{"formula": "Co4VTi5", "sg": "P4/mmm", "xc": "r²SCAN", "color coordinate L*": 76, "a* coordinate in CIELAB color space": 1, "CIELAB b* (+ yellow, − blue)": -3, "C*_ab": 4}
{"formula": "HgCuF3", "sg": "P-1", "xc": "r²SCAN", "Cu-projected spin moment magnitude from a calculation with spin-orbit coupling [μ_B]": 0.75}
{"formula": "ScYLa2P4", "sg": "P2/m", "xc": "HSE", "calculated energy band gap [eV]": 0.00}
{"formula": "LaSrSe2F", "sg": "P4/nmm", "xc": "r2SCAN+rVV10", "n(La 5d) per atom summed over filled states": 1.6, "mean energy of the filled lanthanum 5d states measured from the valence band edge [eV]": -2.20, "n(La 4f) per atom summed over filled states": 0.2, "mean energy of the filled lanthanum 4f states measured from the valence band edge [eV]": -1.30, "n(Se 4p) per atom summed over filled states": 4.8, "mean energy of the filled selenium 4p states measured from the valence band edge [eV]": -1.53}
{"formula": "YPd7Bi2", "sg": "I4/mmm", "xc": "r²SCAN", "mean atoms-in-molecules (AIM) basin volume for Y [Å^3]": 13.0, "mean atoms-in-molecules (AIM) basin volume for Pd [Å^3]": 19.3, "mean atoms-in-molecules (AIM) basin volume for Bi [Å^3]": 22.6}
{"formula": "IrNi2Fe5", "sg": "I4/mmm", "xc": "r²SCAN", "interband contribution to ε_2 at 0.5 eV": 64, "interband contribution to ε_2 at 0.75 eV": 55, "interband contribution to ε_2 at 1 eV": 40, "interband contribution to ε_2 at 1.25 eV": 27, "interband contribution to ε_2 at 1.5 eV": 22, "interband contribution to ε_2 at 2 eV": 21}
{"formula": "V2ScCs3O8", "sg": "P-3m1", "xc": "r²SCAN", "band gap pressure coefficient [meV/GPa]": 9.1, "calculated ∂E_g/∂(ln V) [eV]": -0.50, "calculated hydrostatic deformation potential of the lowest direct gap (dE/d ln V) [eV]": -1.15, "B [GPa]": 54.6}
{"formula": "Sc5LiS8", "sg": "F-43m", "xc": "r²SCAN", "average Bader charge of Li [e]": 0.89, "average Bader charge of Sc [e]": 1.89, "average Bader charge of S [e]": -1.29}